Calculated properties

## amorphous SiO2 with 4.1 OH per nm², band of the skeletal bend at N bonded to two C and Hf (mixed with the skeletal bend at Hf bonded to two N and two O; one mode per cell) at the reacting site before the step (O)2Hf(NEtMe)2* + H2O → (O)2Hf(NEtMe)(OH)* + HNEtMe (earlier: Hf(NEtMe)4 binds at O-H and loses NEtMe as HNEtMe, then the grafted group loses NEtMe as HNEtMe to another O-H), 1.5 nm² cell
rev-vdW-DF2 results
remark: such values missed their lab check in r2SCAN+rVV10; one small patch, and a learned potential made the glass
ν̃_harm: 410 1/cm